Simulation summary

SevenNet-l3i5 (machine-learned potential) predicts that NiAg3In2 in P2/m (remark: without LO-TO splitting) has a top optical phonon of 157 cm-1.
CHGNet 0.3.0 (machine-learned potential) gives Rb2CsKAg4S4 in C2/m (ε_biax = +2% in the (100) plane) (remark: without LO-TO splitting) a top optical phonon of 191 cm-1.
DFT-PBEsol gives La2Fe2Al2C in C2/m ((001)-plane biaxial strain: +1.6%, cell clamped out of plane) (remark: without LO-TO splitting) a top optical phonon of 842 cm-1.
DFT (r2SCAN) predicts that Co3PdGeSi3 in R3 (remark: without LO-TO splitting) has a top optical phonon of 396 cm-1.
SevenNet-0 (machine-learned potential) gives MoPt2Ni2 in C2/m (remark: doubtful: it relaxed to a cell whose proportions differ from the given one's by over 8%; without LO-TO splitting) a top optical phonon of 210 cm-1.
optB88-vdW gives Al3BN2P2 in P-4m2 (remark: without LO-TO splitting) a top optical phonon of 705 cm-1.
r2SCAN+D3(BJ)-ATM predicts that Al4SiC4 in P63mc (+1.5% uniaxial strain along [11-20]) (remark: without LO-TO splitting) has a top optical phonon of 923 cm-1.
DFT (r2SCAN) gives CoNi2Ga in P4/mmm (remark: without LO-TO splitting) a top optical phonon of 281 cm-1.
DFT (r2SCAN) predicts that Mn8SeTe7 in P3m1 (remark: not the ground state; without LO-TO splitting) has a top optical phonon of 229 cm-1.
DFT-PBEsol gives ZrNbSb in I4/mmm (ε_biax = -2% in the (100) plane) (remark: without LO-TO splitting) a top optical phonon of 250 cm-1.
PET-MAD-S 1.6 (machine-learned potential) predicts that Zr3NbV4Ge4 in I4mm (remark: without LO-TO splitting) has a top optical phonon of 300 cm-1.
DFT-PBEsol predicts that RbPbTlBr6 in P312 (remark: without LO-TO splitting) has a top optical phonon of 145 cm-1.
DFT-PBEsol gives Y6SnSiC2 in Fm-3m (remark: without LO-TO splitting) a top optical phonon of 504 cm-1.
hybrid DFT (HSE06) predicts that Mg2ScSn in P4/mmm (at p = 4 GPa) (remark: without LO-TO splitting) has a top optical phonon of 298 cm-1.
hybrid DFT (HSE06) gives Mg3HfTi2N6 in C2/m (remark: without LO-TO splitting) a top optical phonon of 717 cm-1.
DFT (r2SCAN) predicts that Hf3Al2B4 in R32 (remark: without LO-TO splitting) has a top optical phonon of 746 cm-1.